Simulation summary

With hybrid DFT (HSE06), we obtain for Mn4GeS8 [R-3m] a calculated band gap of 0.00 eV.
Calculations on RaCuO2 [Cmcm] with r²SCAN+U yield a calculated band gap of 1.53 eV.